DFT results

formula & space group & case & theory & remark & result & measured \\
\hline
chalcopyrite CdGeP₂ & - & +0.75% uniaxial strain along [100] & DFT-r2SCAN & - & c lattice constant 10.80 Å; crystal density 4.553 g/cm^3; avg. NN distance rNN 2.395 Å; shortest center-to-vertex distance in the Cd coordination polyhedron 2.569 Å; longest Cd–X distance (X = first-shell neighbor) 2.570 Å; average strain perpendicular to the loading direction -0.254 % & unstrained CdGeP2 (chalcopyrite, I-42d): a = 5.741, c = 10.775 Å (298 K), density = 4.48 g/cm³ \\
MgCdZn₂O₄ & Pm & +1.6% biaxial strain in the (001) plane & DFT-PBE & - & a 5.514 Å; b-axis length 3.416 Å; c lattice constant 5.780 Å; crystal density 5.056 g/cm^3; avg. NN distance rNN 2.030 Å; shortest center-to-vertex distance in the Zn coordination polyhedron 1.978 Å & - \\
AgSe & F-43m & - & DFT-PBE & - & a 5.965 Å; crystal density 5.846 g/cm^3; avg. NN distance rNN 2.583 Å & - \\
zincblende SiSn & - & +2% uniaxial strain along [111] & GW (G₀W₀@PBE) & - & theoretical E_gap 0.66 eV & - \\
CdV₂O₆ & C2/m & - & PBE0 & - & theoretical Eg^dir 4.835 eV & - \\
Zr₄CdAlC₂ & P-6m2 & +0.75% biaxial strain in the (0001) plane & DFT-PBE & - & atomic volume 18.1 Å^3/atom & - \\
ThIr & Cmcm & - & r2SCAN+SOC & - & atomic volume 23.4 Å^3/atom & - \\
MgCuVF₆ & P-31c & - & DFT-r2SCAN & - & net magnetic moment μ 0.22 μ_B/atom & - \\
LiCo3O4 & Cmmm & at 20 GPa & DFT (LDA) & - & theoretical E_gap 0.00 eV & - \\
W3Ge2Si4 & I4/mmm & +2.25% biaxial strain in the (001) plane & revPBE & - & density of states within about 0.2 eV of the Fermi energy 0.122 states/eV per atom & - \\
Pt3PdGe2Si2 & Pm & - & revTPSS & - & density of states within about 0.2 eV of the Fermi energy 0.263 states/eV per atom & - \\
Ni₄GeSi₃ & R3 & - & DFT (LDA) & - & atomic volume 11.2 Å^3/atom & - \\
C7Si5 & P3m1 & - & PET-OMat-S (machine-learned potential) & without LO-TO splitting & highest phonon wavenumber at q = 0 (without LO–TO splitting) 1082 cm⁻¹ & - \\
ScAl₃B₂N₆ & P3m1 & at 8 GPa & DFT-PBE & - & electron effective mass 1.80 m_e & - \\
WMoCuAl₅ & P4/mmm & -0.8% biaxial strain in the (001) plane & SevenNet-0 (machine-learned potential) & - & atomic volume 14.7 Å^3/atom & - \\
AlBN2 & P-6m2 & - & rev-vdW-DF2 & - & a 2.875 Å; c lattice constant 20.78 Å; crystal density 2.205 g/cm^3; avg. NN distance rNN 1.660 Å & - \\